Computed values

WC gives the (010) face of Pd5Se (#12) (10.8-Å-thick slab) a density of states N(E) averaged over approximately EF ± 0.2 eV of 0.899 states/eV per atom. r²SCAN+SOC predicts that the (10-11) face of La3Y2 (#166) (9.3-Å-thick slab) has a density of states N(E) averaged over approximately EF ± 0.2 eV of 1.634 states/eV per atom. LDA gives the (110) surface of Zr2RuZn (P4/mmm) (11.5 Å film) a density of states N(E) averaged over approximately EF ± 0.2 eV of 0.583 states/eV per atom. PBEsol gives the (110) face of VAu3 (#129) (8.8-Å-thick slab) a density of states N(E) averaged over approximately EF ± 0.2 eV of 0.716 states/eV per atom, a spin polarization around the Fermi energy of 2.03 % and a maximum atom-resolved spin moment of 1.383 Bohr magnetons. PBEsol gives the (001) face of ScPtGe (#62) (11.1-Å-thick slab) (remark: doubtful) a density of states N(E) averaged over approximately EF ± 0.2 eV of 0.512 states/eV per atom. HISS gives the (100) face of ScNb2Si2 (#127) (17.1-Å-thick slab) a density of states N(E) averaged over approximately EF ± 0.2 eV of 0.445 states/eV per atom. r2SCAN predicts that the (100) face of Nb7Mo (#139) (4.6-Å-thick slab) has a density of states N(E) averaged over approximately EF ± 0.2 eV of 1.263 states/eV per atom. PBEsol+D3(BJ) gives an ultrathin sheet of Sn2S2SeTe (#6) (1-layer) a density of states N(E) averaged over approximately EF ± 0.2 eV of 0.163 states/eV per atom. r²SCAN+SOC gives BaLaAl2Ge2 (#164) a density of states N(E) averaged over approximately EF ± 0.2 eV of 0.401 states/eV per atom. r2SCAN predicts that the (10-11) face of V7Co6 (#166) (8.0-Å-thick slab) has a density of states N(E) averaged over approximately EF ± 0.2 eV of 1.369 states/eV per atom. HSE06+D3(BJ) predicts that VTaCSe2 (#156) has a density of states N(E) averaged over approximately EF ± 0.2 eV of 0.175 states/eV per atom. optB88-vdW gives Ti3W3Al2 (R32) a density of states N(E) averaged over approximately EF ± 0.2 eV of 1.131 states/eV per atom. r²SCAN-L predicts that Au5Cu (#189) has a density of states N(E) averaged over approximately EF ± 0.2 eV of 0.297 states/eV per atom. PBEsol predicts that La2Pd6Sn (P-3m1) has a density of states N(E) averaged over approximately EF ± 0.2 eV of 0.540 states/eV per atom. N12 predicts that a (110) film of Au5CuBi4 (about 12 Å thick, with P for the outermost Bi) has a density of states N(E) averaged over approximately EF ± 0.2 eV of 0.392 states/eV per atom. optB86b-vdW predicts that a (110) film of Y2PtIn (about 10 Å thick (on the ordered crystal's own axes), with Cd for the outermost In) has a density of states N(E) averaged over approximately EF ± 0.2 eV of 0.797 states/eV per atom. HISS gives Sc3C (#166) a density of states N(E) averaged over approximately EF ± 0.2 eV of 0.791 states/eV per atom and a ⟨vF⟩ of 2.436 10⁵ m/s. PBEsol predicts that the (101) surface of LaRhGeO (P4/nmm) (11.1 Å film) has a density of states N(E) averaged over approximately EF ± 0.2 eV of 0.222 states/eV per atom. r²SCAN+SOC gives the (001) face of BaPt4B4 (#87) (3.5-Å-thick slab) a density of states N(E) averaged over approximately EF ± 0.2 eV of 0.294 states/eV per atom. PBEsol gives the (100) face of SrAg4Ge2 (#65) (4.4-Å-thick slab) a density of states N(E) averaged over approximately EF ± 0.2 eV of 0.415 states/eV per atom. r²SCAN+SOC predicts that the (010) face of Ba3CaMg (#63) (12.1-Å-thick slab) has a density of states N(E) averaged over approximately EF ± 0.2 eV of 1.494 states/eV per atom. BEEF-vdW gives the (110) face of TaPt8 (#139) (11.8-Å-thick slab) a density of states N(E) averaged over approximately EF ± 0.2 eV of 1.000 states/eV per atom. HSE06 gives the (010) face of MgZr3Pt2PdIn2 (#38) (19.6-Å-thick slab) a density of states N(E) averaged over approximately EF ± 0.2 eV of 0.492 states/eV per atom. optPBE-vdW gives a sheet of 1T'-WTe2 (P21/m) (1 layer) a density of states N(E) averaged over approximately EF ± 0.2 eV of 0.154 states/eV per atom.